Simulation summary

compound, space group, case, method, remark, ZPL position for hole capture by a center of charge 0 [eV], Franck-Condon shift d_FC for capture of a hole by a center of charge 0 [eV], mean phonon energy of the q → q + 1 hole-capture transition with q = 0 [meV], Huang–Rhys factor (lower bound) for hole capture in the 0 charge state, classical activation energy for non-radiative capture of a hole by the defect with charge 0 [eV], emission peak energy for radiative hole capture in charge state 0 [eV]
wurtzite AlN, P6_3mc, C_i defect, DD-RSH-CAM, a lower state may be missing; this method missed its lab check on levels, 3.51, 1.33, 108, 12.4, 0.89, 2.18